DFT results

Crystal; Space group; System; Theory; Remark; ΔE_sub [eV]
tetragonal YCuAsP; P4/nmm; Hf-on-Y substitution (HfY), substitution level 1/8; PET-OMat-S (machine-learned potential); -; 1.1
hexagonal HfZrN2; P-6m2; Ti-on-Zr substitution (TiZr), substitution level 1/9; PBEsol; -; 0.5
tetragonal MoSiC2; P-4m2; Sb-on-Mo substitution (SbMo), substitution level 1/8; PBEsol; -; 0.8
rhombohedral Hf2Zr2CN3; R-3m; B-on-N substitution (BN) (next to 3 Hf and 3 Zr), substitution level 1/12; MACE-MPA-0 (machine-learned potential); -; 2.3
alpha-WSi2; -; Ge-on-Si substitution (GeSi), substitution level 1/18; PET-OMat-S (machine-learned potential); -; 0.7
monoclinic Hf2SSeTe2; Cm; Br-on-S substitution (BrS) (site 2 of 2), substitution level 1/4; PBE+D3(BJ); -; 0.5
hexagonal MoSi2; -; Sn-on-Mo substitution (SnMo), substitution level 1/9; revTPSS; doubtful: it includes the strain energy of another functional's geometry; 6.5
rhombohedral Sb2S3; R-3m; I-on-S substitution (IS) (3-fold site), substitution level 1/21; LDA; doubtful: it includes the strain energy of another functional's geometry; 0.3